## an adlayer of Cp on Si-terminated hexagonal MoSi2(10-11), 1.07 nm² cell
rev-vdW-DF2 results
remark: not checked against measurements; the surface itself rearranges
mean formation energy per adsorbate (4.7 per nm², against CH4(g) and H2(g)): 5.88 eV

## NH₂- and H-covered AlN(101̄0), each outermost Al bearing one NH₂ and each outermost N one H, reaction N-H* + N-AlMe2* → (N)2AlMe* + CH4 (later ligand exchange; following N-H* + AlMe3 → N-AlMe2* + CH4; the grafted Al is bonded to one N and one NH2 of the surface), in-plane supercell area 0.93 nm²
transition-state theory on RPBE//r2SCAN+rVV10 results
remark: r2SCAN+rVV10 missed its lab check on barriers; a higher saddle may lie on the way; a lower path may exist
log10 of the rate constant of crossing the barrier in s⁻¹ (100 °C): -5.8
log10 of the rate constant of crossing the barrier in s⁻¹ (200 °C): -1.9
log10 of the rate constant of crossing the barrier in s⁻¹ (300 °C): 0.7
log10 of the rate constant of crossing the barrier in s⁻¹ (400 °C): 2.6

## CoCl₂(101̄4), reaction CoBr2* → Co vacancy + CoBr2(g) at a top Co atom (originally bonded to 5 Cl), 1.49 nm² slab cell
HSE06-D3(BJ)//r2SCAN+rVV10 results
remark: not checked against measurements
desorption energy of the etch product: 3.06 eV

## thermal ALD of NiSi on Ni/Si-terminated NiSi(111) from Ni(CH2CHCH2)Cp, then SiH4, doses: 10 Pa for 2 s then 100 Pa for 10 s, with 5 s purges
a mean-field microkinetic model on rev-vdW-DF2 (worse than guessing on published processes) results
remark: this model missed its lab check; the model has no sink for the precursor's carbon, so any that stays limits growth; no growth of NiSi, with solid SiC favoured; that may be false, as this functional puts deposition too far uphill
net Ni growth per cycle (400 °C): 0.00 atoms/nm²
net Si growth per cycle (400 °C): 0.00 atoms/nm²

## beta′-TaRu, r2SCAN lattice parameters and atomic positions
LAK + Boltzmann transport with a constant mean free path results
remark: the same calculation in r2SCAN missed its lab check; the lattice has imaginary phonons at 295 K in one or more functionals; the mean Hall coefficient's sign depends on the scattering that is assumed
ordinary weak-field Hall coefficient at 295 K (negative if electron-like) (field along a): -0.360 ×10⁻¹⁰ m³/C
ordinary weak-field Hall coefficient at 295 K (negative if electron-like) (field along c): -1.31 ×10⁻¹⁰ m³/C
ordinary weak-field Hall coefficient at 295 K (negative if electron-like) (averaged over directions): -0.678 ×10⁻¹⁰ m³/C

## strontium- and titanium-codoped wurtzite AlN, with 8.33% and 8.33% of cation sites occupied, respectively, σ = 0, single SQS configuration, Al₄₀Sr₄Ti₄N₄₈
r2SCAN+rVV10 results
remark: this method missed its lab check
optical permittivity perpendicular to c: 4.83
optical permittivity along c: 5.08

## second transition state in the aqueous oxidation of the Si-Si bond of Si(OH)3-SiH3 (a cluster model of silicon) by HO2⁻, 1 further explicit water, etchant at 1 mol/L, multistep oxidation; at this point: Si-O forms, Si-Si breaks, O-O breaks and H transfer
ωB97M-V/SMD//B3LYP-D4 results
Si-Si Wiberg bond order (bond to the leaving group): 0.61
intrinsic atomic orbital charge on the central Si: 1.64 e
intrinsic atomic orbital charge on the leaving Si: 0.27 e

## layered hexagonal GaN constrained to remain unbuckled with Sc/(total cations) = 25% and the dopants filling entire cation rows along the c direction, fully relaxed Ga₃₆Sc₁₂N₄₈ supercell
DFT (r2SCAN) results
remark: the same calculation in HSE06 missed its lab check
calculated band gap (counting any defect levels): 1.9 eV

## HCl/H(1 ML, fcc)/Co(0001), adsorbed as the whole molecule, 1.19 per square nanometre
r2SCAN+rVV10 results
deformation energy of the surface: 0.00 eV
deformation energy of the adsorbate: 0.00 eV
interaction energy of the deformed adsorbate and surface: -0.17 eV
nonlocal dispersion term of the adsorption energy: -0.10 eV
zero-point energy change on adsorption: 0.00 eV
highest harmonic wavenumber of the adsorbate: 2857 cm-1

## OH adsorbed on bare TiN(111), ending in Ti, coverage 1.08 per nm², intact
RPBE results
remark: the same calculation in r2SCAN+rVV10 missed its lab check; the slab's magnetism is unchecked; at best metastable, as a reacted form is lower in r2SCAN+rVV10
adsorption energy (negative if bound): -5.05 eV

## bare Mo(110) slab, reaction MoO2Cl2 → MoO2Cl* + Cl* at a full inhibitor layer of 1-hexyne (bound by BuCCH → C6H9* + ½ H2; 5.9 per nm²), in-plane cell area 1.54 nm²
optB88-vdW//r2SCAN+rVV10 results
remark: not checked against measurements; the inhibitors move aside, over an unknown barrier; the top may be a constrained point on the way into the layer
transition-state energy (relative to the separated reactants): 1.73 eV

## neon–potassium neutral-atom pair in isolation, zero of energy at infinitely separated atoms, lowest electronic state obtained
scalar-relativistic MP2 results
remark: not checked against measurements
interaction energy (0.9 Å apart): 70.41 eV
interaction energy (1 Å apart): 49.49 eV
interaction energy (1.1 Å apart): 35.75 eV
interaction energy (1.2 Å apart): 25.69 eV
interaction energy (1.3 Å apart): 18.07 eV
interaction energy (1.4 Å apart): 12.46 eV

## gaseous Cu(tfac)2, tfac: trifluoroacetylacetonato
PBE0-D3(BJ) results
shortest Cu-O distance (centre to ligand): 1.909 Å
longest Cu-O distance (centre to ligand): 1.912 Å
intrinsic atomic orbital charge on the central Cu: 1.29 e
Bader charge on the central Cu: 1.27 e

## surface reaction CH₂NCCH_ads → CHCNCH_ads + H_ads on single-crystal Ru(101̄1)
RPBE//rev-vdW-DF2 results
activation barrier from the adsorbed reactant: 0.72 eV
energy of the transition state relative to the gas-phase reactant: -2.51 eV

## a-InGaZnO₄ at a low density of 5.53 g/cm³, In atom (neighbours O at 2.04, 2.05, 2.17, 2.35 and 2.52 Å; nearest metal Zn at 3.05 Å; 2.82 Å from the defect) at an O vacancy (charge +1; the missing O was bonded to 3 In and 1 Ga; nearest metals Ga at 2.2 Å, In at 2.3 Å, In at 2.4 Å, In at 2.8 Å and In at 3.0 Å)
LAK on r2SCAN geometries results
remark: a learned potential made the glass; this form is never the stable one in HSE06
net s spin on the atom (in its PAW sphere): -0.001 electrons
net p spin on the atom (in its PAW sphere): 0.007 electrons
net d spin on the atom (in its PAW sphere): 0.008 electrons

## beta-Ga2O3 (C2/m), Fe on Ga's site, in its lowest form at each charge
hybrid DFT (HSE06) results
remark: the supercell may bias an open shell's anisotropy; not checked against measurements
transition level above the valence band top at a hydrostatic volume change of -1.5% (0/-1): 3.805 eV
transition level above the valence band top at a hydrostatic volume change of +1.5% (0/-1): 3.688 eV
transition level above the valence band top at -2% biaxial strain in the (001) plane (0/-1): 3.863 eV
transition level above the valence band top at +2% biaxial strain in the (001) plane (0/-1): 3.503 eV
transition level above the valence band top at -1% strain under uniaxial stress along [100] (0/-1): 3.753 eV
transition level above the valence band top at +1% strain under uniaxial stress along [100] (0/-1): 3.738 eV

## gas-phase DEA reaction LaOF + e⁻ → LaO⁻ + F
CCSD(T)//ωB97X-D3(BJ) results
remark: not checked against measurements
thermochemical threshold energy at 0 K: 5.02 eV

## solid In2(C8H18As)2(Et)4 (C8H18As has SMILES CC(C)(C)[As-]C(C)(C)C), crystal of discrete molecules packed in P2/c, 2 f.u. in the primitive cell
rev-vdW-DF2 results
mean In-C bond length: 2.219 Å
mean In-As bond length: 2.743 Å
shortest intermolecular C-H contact: 2.74 Å
shortest intermolecular H-H contact: 2.37 Å
shortest intermolecular C-C contact: 3.60 Å

## In₂O₃ (amorphous), O atom (neighbours In at 2.11 Å (which has 5 O), In at 2.13 Å (6 O), In at 2.16 Å (6 O), In at 2.44 Å (5 O)), defect-free, melt-quenched sample 4
LAK ΔSCF on r2SCAN geometries results
remark: not checked against measurements; a learned potential made the glass
core-level O 1s binding-energy shift (relative to its element's mean in the defect-free film): 0.02 eV

## Se-site Br in free-standing 1T-HfSe₂ single layer
r2SCAN+rVV10+SOC results
remark: a shallow level, mostly set by the cell's size; depends on the cell's size; such values missed their lab check
transition level above valence band (+1/0): 0.59 eV
transition level below conduction band (+1/0): 0.20 eV
transition level relative to the vacuum level (+1/0): -5.13 eV

## a-InGaZnO (In:Ga:Zn = 2:1:1), O atom (bonded to 3 In and 1 Ga; to 2 In and 1 Ga without the defect; 2.68 Å from the defect) at interstitial H (charge -1; as H on metal; nearest metals In at 1.8 Å, Ga at 2.4 Å, In at 2.6 Å, In at 3.2 Å and Zn at 3.4 Å)
LAK on r2SCAN geometries results
remark: such values missed their lab check; a learned potential made the glass; usually not the lowest form at this charge; includes a lasting rearrangement of the glass
quadrupole coupling C_Q of ¹⁷O: 3.88 MHz

## aluminum–zirconium neutral-atom pair in isolation, lowest state identified, spin-unrestricted SCF
scalar-relativistic r2SCAN results
net number of unpaired spins (0.2 Å apart): 3
net number of unpaired spins (0.25 Å apart): 1
net number of unpaired spins (0.3 Å apart): 1
net number of unpaired spins (0.35 Å apart): 1
net number of unpaired spins (0.4 Å apart): 1
net number of unpaired spins (0.45 Å apart): 1

## antipolar Pbca phase of Hf₀.₅Zr₀.₅O₂ with 12.5% of the cations replaced by Al, another 6.25% by Ti and 3.12% of the O atoms removed for charge compensation, σ = 0, single SQS configuration, Hf₁₃Zr₁₃Al₄Ti₂O₆₂
DFT (PBEsol) results
remark: not checked against measurements
shortest edge of the pseudocubic cell: 5.003 Å
middle edge of the pseudocubic cell: 5.015 Å
longest edge of the pseudocubic cell: 5.148 Å

## the reactant complex of the gas-phase oxygen transfer MoCp2 + N2O → MoOCp2 + N2, triplet
ωB97X-D3(BJ) results
entropy at 298 K and 1 bar relative to the separated reactants: -124.6 J/(mol K)
total Hirshfeld charge on the first reactant's atoms: -0.02 e
net spin population on the first reactant's atoms: 1.99